Computed values

LDA gives Ag4S3O3 in #1 (at 2.5 GPa) (remark: doubtful: the gap is so narrow that the bands may be crossed or inverted) a theoretical minimum direct band gap of 0.158 eV.
HSE06 gives Ge2SiC in #156 a ΔE_f of 0.5 eV per atom.
SevenNet-0 (machine-learned potential) gives In2Ir in #140 a bulk elastic modulus of 91 GPa.
evGW0@r2SCAN gives BaAs2O4 in #166 a theoretical minimum direct band gap of 3.985 eV.
HSE06 gives SrRhSi in P4/nmm a ΔE_f of -0.9 eV per atom.
EAM (force field) predicts that Cu3Au4 in #139 (remark: doubtful: it relaxed to a cell whose proportions differ from the given one's by over 8%) has a V/N of 15 Å³/atom.
BEEF-vdW predicts that 2H-WS2 in #194 (+3.38% shear strain between [11-20] and [0001]) has a theoretical E_g of 1.4 eV. Experiment gives unstrained WS2 (2H, P63/mmc) a band gap of 1.35 eV (bulk).
LDA gives NaIO3 in #160 a theoretical minimum direct band gap of 0.301 eV.